Calculations on a surface Al atom (bonded to 3 N, and to Cl of the adsorbate; 1.7 Å below the adsorbate-free surface's top heavy atom) beside reacted SiMe3Cl (split into C3H9Si (on F) and Cl (on Al)) on AlN(0001), with three F for every four top Al atoms (coverage 1.00 per nm²) with PBEsol ΔSCF on r²SCAN+rVV10 geometries (remark: its lab check passed, but had no case like this; the slab has an unscreened polarization field; the slab's own field lowers the top's lines by roughly 0.55 eV against the substrate's; its calibration, in a metal, may not carry over; other products may be lower) yield a BE(Al 2p3/2) relative to E_vac of the surface prior to adsorption (single-line experimental calibration) of 79.77 eV.
With r²SCAN ΔSCF on r²SCAN+rVV10 geometries, we obtain for a surface Al atom (bonded to 3 O, and to Cl of the adsorbate; 0.4 Å above the adsorbate-free surface's top heavy atom; one of 3 alike) beside intact adsorbed GaCl3 on bare α-Al2O3(0001) (coverage 0.73 per nm²) (remark: its lab check passed, but had no case like this; its calibration, in a metal, may not carry over) a BE(Al 2p3/2) relative to E_vac of the surface prior to adsorption (single-line experimental calibration) of 79.11 eV.